Computed values

Formula; Symmetry; System; Theory; Strain energy Es [meV per atom]; Mean biaxial stress (tension positive) [GPa]
MnB; Cmcm; -0.8% biaxial strain in the (010) plane; PET-OMat-S (machine-learned potential); 1.733; -4.061